| formula | symmetry | functional | ΔE_f [eV atom⁻¹] | experiment |
|---|---|---|---|---|
| BaCrO4 | No. 62 | GGA-PBE | -2.45 | formation enthalpy -1428 kJ/mol, or -2.4667 eV/atom (298 K) |
| MnO4W | No. 13 | optB86b-vdW | -2.12 | formation enthalpy -2.254 eV/atom (monoclinic, 298 K) |